Computed values

Al2GaZr in I4/mmm, #139 (P = 5 GPa) was studied in WC, where its density of electronic states g(E) within roughly 0.2 eV on either side of the Fermi level equals 0.306 states/eV per atom and its mean Fermi velocity ⟨vF⟩ equals 6.687 10⁵ m/s. Within PET-MAD-S 1.6 (machine-learned potential), ordered In0.75Ga0.25Sb in Pmm2, #25 is found to have an incompressibility of 44 GPa. Within DFT (PBEsol), GaLuNb2O8 in Cm, #8 is found to have a calculated band-gap energy of 3.33 eV. GdGe2PtZn in I-4m2, #119 (at the lattice parameters of MgGdPtGe2) was studied in DFT (PBEsol), where its magnetic moment per atom equals 1.39 Bohr magnetons per atom. B2CoRe in Amm2, #38 was studied in MACE-MPA-0 (machine-learned potential), where its volume equals 9.0 Å³ per atom. HfInSe2 in R-3m was studied in OFR2 (remark: doubtful: it includes the strain energy of another functional's geometry), where its enthalpy of formation equals -1.00 eV atom⁻¹. TiRh2Cu in P4/mmm was studied in hybrid DFT (HSE06), where its minimum optical phonon frequency ω_min at the Γ point (imaginary modes negative) equals 137.7 cm⁻¹. Within DFT (PBEsol), NaBa2AgBr6 in R3 (at 2 GPa) is found to have a calculated band-gap energy of 2.79 eV. Ga4GeSb2Se in I-42m, #121 was studied in PBEsol0, where its volume equals 25.6 Å³ per atom. Within HSE12, Ag3AuLa2Si4 in C222, #21 is found to have a volume of 19.6 Å³ per atom. As2CaNi2 in P-3m1, #164 was studied in hybrid DFT (HSE06), where its volume equals 17.9 Å³ per atom. Within hybrid DFT (HSE06), Cu2SSc2Te3 in C2, #5 ((100) plane strained biaxially by +1.5%, remaining dimensions unchanged) is found to have a calculated band-gap energy of 0.56 eV.